When a rhenium dopant on a molybdenum site in MoNi$_2$Si$_3$ (No. 160) (sublattice concentration 1/4) is calculated with DFT-PBEsol, the electronic DOS in a window of about ±0.4 eV centered on the Fermi energy is 0.497 states/eV per atom.
When Zr$_3$Pt$_3$Zn$_2$Ga (No. 38) is calculated with PET-MAD-S 1.6 (machine-learned potential), the formation energy per atom is -1.0 eV per atom.
We ran DFT-HSE06 on CrP$_4$ (No. 15) (remark: doubtful) and found that its theoretical smallest valence-to-conduction band gap at the same k-point is 0.585 eV.
When a neutral missing nitrogen atom (site 6 of 8) in ZnN$_6$ (No. 5) (supercell of 42 atoms) is calculated with DFT-r2SCAN, the net spin magnetisation per cell is 1 μB and the maximum local spin moment is 0.197 μB.
When TaPtCuZn (110) (No. 216) (13.0 Å slab) is calculated with r2SCAN+D3(BJ)-ATM+SOC, the work function φ is 4.7 eV.
When LaAg$_3$Sb$_2$ (10$\bar{1}$0) (No. 164) (12.0 Å slab) is calculated with mBEEF (remark: doubtful: it includes the strain energy of another functional's geometry), the specific surface energy is 0.7 J m-2.
We ran rev-vdW-DF2 on Zr$_3$NbSi$_4$C$_8$ (No. 6) and found that its electronic DOS in a window of about ±0.4 eV centered on the Fermi energy is 0.231 states/eV per atom.
We ran DFT-r2SCAN on Mo$_2$Ru$_5$ (11$\bar{2}$0) (No. 166) (6.7 Å slab) and found that its work function φ is 4.3 eV.
When FeCo$_2$Ge$_2$ (No. 51) is calculated with MACE-MPA-0 (machine-learned potential), the formation energy per atom is -0.2 eV per atom.
When K₂MnH₆ (Fm3̄m) is calculated with PBEsol+DMFT, the maximum long-time d-shell magnetic moment in the paramagnetic phase is 3.265 μB and the instantaneous d-shell moment (maximum over sites) is 3.423 μB.
When In$_4$GaAs$_2$Sb$_3$ (100) (No. 119) (4.4 Å slab) is calculated with DFT-HSE06, the E$_{vac}$ − E$_{CBM}$ is 4.0 eV.
When IrCo$_3$Ag$_3$Cu (No. 115) is calculated with PBEsol+DMFT, the maximum long-time d-shell magnetic moment in the paramagnetic phase is 1.733 μB and the instantaneous d-shell moment (maximum over sites) is 1.910 μB.
When a neutral Li interstitial in RbLiBr2 (Immm) (40-atom cell, from the pure elements) is calculated with DFT-HSE06 (remark: doubtful: it includes the strain energy of another functional's geometry), the energy of formation is 1.4 eV.
We ran DFT-PBEsol on an arsenic dopant on a molybdenum site (site 1 of 2) in MoN (No. 159) (sublattice concentration 1/24) and found that its substitution energy is 4.4 eV.
We ran DFT (LDA) on the (11-20) surface of Sc4PdZnGa2 (R-3m) (11.7 Å film) and found that its work function φ is 3.5 eV.
When the (10-10) surface of RhGe4 (P3121) (3.6 Å film) is calculated with HISS (remark: doubtful: it includes the strain energy of another functional's geometry), the specific surface energy is 1.1 J m-2.
We ran DFT-r2SCAN on a neutral missing tellurium atom (site 4 of 8) in Hg$_5$Zn$_3$Te$_8$ (No. 1) (32-atom cell, chemical potentials of the pure elements) and found that its energy of formation is 1.4 eV.
When a neutral missing indium atom (site 1 of 4) in RhIn$_5$ (No. 51) (24-atom supercell, Rh-rich conditions) is calculated with PET-MAD-S 1.6 (machine-learned potential), the energy of formation is 0.6 eV.
When Pd8AgTe2 (C2/m) is calculated with DFT-r2SCAN, the volume per atom is 17 Å3/atom.
When LiLuSTe (11$\bar{2}$0) (No. 156) (10.2 Å slab) is calculated with DFT (LDA), the IP is 5.2 eV.
When NaCoF$_3$ (100) (No. 62) (11.2 Å slab) is calculated with DFT-r2SCAN (remark: not the ground state), the E$_{vac}$ − E$_{CBM}$ is 3.9 eV.
When V$_6$MnIn (No. 200) is calculated with HISS, the electronic DOS in a window of about ±0.4 eV centered on the Fermi energy is 0.715 states/eV per atom.
When a sulfur dopant on a chlorine site in Cs$_2$SeF$_2$Cl$_4$ (No. 139) (sublattice concentration 1/16) is calculated with DFT-r2SCAN, the net spin magnetisation per cell is 1 μB and the maximum local spin moment is 0.585 μB.
We ran r2SCAN+rVV10 on neutral molybdenum on the sulfur site (site 2 of 3) in Mo$_3$VS$_6$Se$_2$ (No. 187) (36-atom cell, chemical potentials of the pure elements) and found that its energy of formation is 5.1 eV.
We ran DFT-r2SCAN on Sr$_5$Ca (No. 189) and found that its theoretical bandgap energy is 0.0 eV.
When CaZrV$_2$O$_8$ (100) (No. 119) (3.5 Å slab) is calculated with DFT-HSE06, the theoretical bandgap energy is 4.4 eV.
We ran vdW-DF2 on TiCoAl (10$\bar{1}$0) (No. 194) (3.6 Å slab) and found that its work function φ is 2.7 eV.
We ran DFT (LDA) on the (110) surface of FeN4 (P-1) (7.1 Å film) and found that its electronic DOS in a window of about ±0.2 eV centered on the Fermi energy is 0.604 states/eV per atom, its spin polarization P close to the Fermi level is -61.32 % and its maximum local spin moment is 1.951 μB.
We ran DFT-PBEsol on a cadmium dopant on a silicon site in eulytite (Bi$_4$Si$_3$O$_{12}$) (sublattice concentration 1/6) (remark: doubtful) and found that its substitution energy is 9.4 eV.
When neutral tungsten on the iron site in V$_2$WFe (No. 225) (supercell of 32 atoms) is calculated with DFT-HSE06, the electronic DOS in a window of about ±0.4 eV centered on the Fermi energy is 0.348 states/eV per atom.
When VSe (No. 194) is calculated with r2SCAN-L (remark: not the ground state), the electronic DOS in a window of about ±0.4 eV centered on the Fermi energy is 0.348 states/eV per atom, the spin polarization P close to the Fermi level is 35.48 % and the maximum local spin moment is 2.588 μB.
When a cadmium dopant on a magnesium site (site 3 of 3) in Mg$_5$In$_6$Ga (No. 71) (10% Cd doping) is calculated with DFT-HSE06, the electronic DOS in a window of about ±0.4 eV centered on the Fermi energy is 0.344 states/eV per atom.